## cubic Pt [Fm3̄m, cubic], [011] step on the (100) surface, non-reconstructed (7 1̄ 1) vicinal slab, 1 ML step height, 9.7 Å terrace width
RPBE on rescaled PBEsol geometries results
remark: the same calculation in r2SCAN+rVV10 missed its lab check; not converged with the slab's thickness or the k-mesh; the unreconstructed terrace may be unstable against steps
formation energy per step-edge period: -15 meV
step energy per unit length: -5.2 meV/Å